First-principles data

Compound  Case  Theory  Remark  Shortest bond length N-Mo (to the surface) [Å]  Longest bond length N-Mo (to the surface) [Å]  Height above the adsorbate-free surface's top heavy atom [Å]
Mo(110) slab with a p(2×1) array of O adatoms in threefold-coordinated hollows (½ monolayer)  N atom (bonded to 5 Mo of the surface) of reacted NF3 (split into N (on Mo) and 3 × F (on Mo)), adsorption density 0.89 nm⁻²  r2SCAN+rVV10  other products may be lower  1.92  2.44  -1.1